Formula & Symmetry & System & Functional & Average nearest-neighbor outward relaxation at the defect site [Å] & max. displacement of host atoms [Å] \\
\hline
HfGeO$_{4}$ & Cmmm, #65 & neutral Hf-site vacancy, periodic cell with 24 atoms & LDA & 0.192 & 0.450 \\
CoNiCu$_{4}$ & R$\bar{3}$m, #166 & neutral Ni-on-Co antisite, periodic cell with 24 atoms & PBEsol & -0.003 & 0.005 \\
YSc$_{2}$InN$_{4}$ & I$\bar{4}$m2, #119 & neutral N-site vacancy (next to 2 In, 3 Sc and 1 Y), -0.75% biaxial strain in the (001) plane, 40-atom supercell & PBEsol & 0.043 & 0.144 \\
Ga4TeSe2S & P3m1 & neutral S vacancy (site 1 of 2), 48-atom cell & PBE+D3(BJ) & -0.207 & 0.210 \\
YSc$_{2}$N$_{3}$ & P$\bar{3}$m1, #164 & neutral Y-on-Sc antisite, periodic cell with 24 atoms & PBEsol & 0.057 & 0.061 \\
LiPdGa$_{2}$ & Fm$\bar{3}$m, #225 & neutral Li-site vacancy, periodic cell with 32 atoms & r2SCAN & -0.117 & 0.117 \\
TaWMo$_{2}$S$_{8}$ & Pmm2, #25 & neutral S-on-Mo antisite (site 2 of 2), periodic cell with 24 atoms & PBE+D3(BJ) & 0.037 & 0.056 \\
InAl$_{2}$N$_{3}$ & P3m1, #156 & neutral In-site vacancy (site 2 of 2), periodic cell with 36 atoms & PBEsol & 0.031 & 0.218 \\